Calculated properties

* Mo2Ru4AgAl [R-3m]: WC DOS within ~0.2 eV of E_F 0.354 states/eV per atom
* ErZnAsO [R-3m], on the lattice of LaZnAsO: r²SCAN DOS within ~0.2 eV of E_F 1.388 states/eV per atom, spin polarization near the Fermi level -95.03 %, max. atomic spin moment m_s 2.837 μB
* CuPt2Zn [I-4m2]: TM DOS within ~0.2 eV of E_F 0.626 states/eV per atom, average v_F 4.306 10⁵ m/s
* MgTaN2 [I41/amd]: r²SCAN DOS within ~0.2 eV of E_F 0.203 states/eV per atom
* intermetallic WPt [Amm2, orthorhombic]: r²SCAN DOS within ~0.2 eV of E_F 0.532 states/eV per atom
* magnesium rhodium silicide MgRh2Si [Fm-3m, cubic]: rMS-RPBEl DOS within ~0.2 eV of E_F 0.305 states/eV per atom, average v_F 4.646 10⁵ m/s
* NbRhCu4 [F-43m], at 3 GPa: HSE DOS within ~0.2 eV of E_F 0.147 states/eV per atom
* lanthanum gallium aluminum germanide La2GaAl2Ge [P-6m2, hexagonal], -0.5% (0001) biaxial strain: HISS+SOC DOS within ~0.2 eV of E_F 0.354 states/eV per atom, strain-induced change in total energy 0.727 meV per atom, ⟨σ_∥⟩ (tension positive) -1.016 GPa